Nb2RuZn3 (P63/mmc) by r2SCAN -> average Bader volume of Nb 15.9 Å³, average Bader volume of Ru 18.4 Å³, average Bader volume of Zn 13.1 Å³